Computed values

columbite manganese niobate; Boltzmann equation in the hybrid HSE06; coherence fraction κC/κL at 300 K (HSE06, BTE): 14.00 %; average fractional linewidth Γ/ω at T = 300 K from the HSE06 phonon BTE: 2.20 %
Zn4Se3S (space group R3m); r2SCAN+rVV10; B0: 71 GPa
Cu₅ZnGa₄ intermetallic (space group P4/mmm); Meep, on r2SCAN; WGP extinction ratio at 193 nm: 12.5 dB; 193 nm transmittance as a wire-grid polarizer: 29 %
Sc₃In₅O₁₂ (scandium indium oxide) (space group Ia3̄d); r2SCAN; formation energy: -2.31 eV/atom
ScGeTe₄ (space group Cmc2₁), (010) facet; r2SCAN+D4; surface formation energy: 0.16 J/m^2
LaSF (space group P4/nmm); r2SCAN+rVV10; density: 5.57 g/cm³; energy relative to the most stable decomposition products: -49 meV per atom; E_coh per atom: 6.23 eV/atom; vs measured: density = 5.54 g/cm³ (tetragonal PbFCl type, X-ray density)
Ca₃Ge₂O₇ (space group Cmc2₁); G0W0 with spin-orbit coupling; calculated electronic band gap: 5.24 eV
CaLa2Ru6P6 (space group Immm); r2SCAN; superconducting gap variation across the Fermi surface (r2SCAN, SOC-corrected where applicable): 97 %; clean-limit λL (r2SCAN, SOC-corrected where applicable): 76 nm; ξ0 (clean limit, r2SCAN + any SOC correction): 208 nm; λ⟨ω²⟩ (r2SCAN, with any SOC correction): 286 meV²; α²F-weighted log-average phonon energy from r2SCAN, including any correction for SOC: 14.6 meV
CaCo₃V₄O₁₂ (calcium cobalt vanadium oxide) (space group Im3̄); Meep, on r2SCAN; WGP extinction ratio at 193 nm: 27.2 dB; 193 nm transmittance as a wire-grid polarizer: 29 %
TbMn₂Ge₂ (terbium manganese germanide) (space group I4/mmm); r2SCAN; V/N: 18.1 Å^3/atom
Sc₃Se₂S₂ (space group C2/m); r2SCAN; lowest principal value of ρe-ph at 300 K from the r2SCAN functional: 25.59 μΩ cm; r2SCAN electrical resistivity anisotropy ratio (max/min): 1.80; r2SCAN electron-phonon resistivity at 77 K in the Ziman approximation: 3.78 μΩ cm; temperature coefficient of the phonon-limited resistivity at 300 K in r2SCAN: 0.383 % per K; τ_Drude (300 K, r2SCAN): 15.2 fs; plasma energy ħω_p (r2SCAN): 3.13 eV
YInS₃ (yttrium indium sulfide) (space group P2₁/m); r2SCAN, harmonic; maximum phonon energy ħω_max (r²SCAN): 404 cm⁻¹; lowest wavenumber of the cell-doubling phonons calculated with r2SCAN (negative if imaginary): 31 cm⁻¹; ratio of upper to lower edge energy of the lowest-energy phonon gap with the r2SCAN meta-GGA (taken as 1 if gapless): 1; RMS displacement of In along one axis at 0 K (r2SCAN): 0.0442 Å; mean vibration frequency of indium atoms with the r²SCAN meta-GGA: 117 cm⁻¹; mean force constant of In (r2SCAN): 144 N/m